Calculated properties

Crystal  Space group  Case  Theory  Remark  Result
MgLa2Zn4In3  C222  Hg substituting for In (4-fold site), 1 in 9  DFT-r2SCAN  -  lattice constant a 6.339 Å; lattice constant b 6.351 Å; lattice constant c 11.30 Å; mean distance from the doped site to its 4 nearest neighbours 2.710 Å; change in volume per atom -0.218 %
orthorhombic ordered NbAs<sub>0.125</sub>P<sub>0.875</sub>  Amm2  sulfur at the phosphorus position (S<sub>P</sub>) (site 4 of 5), 1/14 substitution  DFT-HSE06  -  density of states within about 0.4 eV of the Fermi level 0.227 states/eV per atom
CaY4Pt5  P4/mmm  (101) surface, 13.5 Å film  PET-OMAD-S (machine-learned potential)  -  surface energy 1.50 J/m²
tetragonal CaZnTa<sub>2</sub>N<sub>2</sub>O<sub>4</sub>  I-42m  -  MACE-MPA-0+D3(BJ) (machine-learned potential)  -  energy of mixing from CaTaNO2 and ZnTaNO2 in the I4/mcm structure -3.375 meV/atom
tetragonal MoPd<sub>6</sub>In  P4/mmm  -  DFT-PBEsol  -  density of states within about 0.4 eV of the Fermi level 0.682 states/eV per atom; spin polarisation near the Fermi level 12.37 %; largest spin moment on one atom 0.410 μB
tetragonal Mg<sub>2</sub>CdHgTe<sub>4</sub>  I-4  arsenic at the tellurium position (As<sub>Te</sub>), 1/16 substitution  DFT-PBEsol  doubtful  net spin moment of the cell 0.210 μB; largest spin moment on one atom 0.045 μB
IrPdNi4Ge4Si2  I4mm  -  DFT-PBEsol  -  energy of formation -0.25 eV per atom
FePd2Pt2  Cm  -  DFT (LDA)  doubtful: it includes the strain energy of another functional's geometry  energy of formation -0.04 eV per atom
trigonal Zr<sub>3</sub>SSe<sub>5</sub>  P3m1  -  optB88-vdW  -  computed widest gap near the Fermi level 0.361 eV; computed gap between filled and empty levels 0.361 eV
monoclinic TiMoS<sub>4</sub>  Cm  2D sheet, 1L  HSE06+D3(BJ)  -  computed smallest direct gap 0.485 eV
BaZrP2  R-3m  neutral Zr vacancy, 28-atom cell  DFT (LDA)  doubtful: the average over energy may be far from the value at the Fermi level itself, and can even change the other way  density of states within about 0.4 eV of the Fermi level 0.514 states/eV per atom
tetragonal Nb<sub>5</sub>CrMn<sub>4</sub> (110)  P4/mmm  6.4 Å thick film  DFT-r2SCAN  -  work function 4.42 eV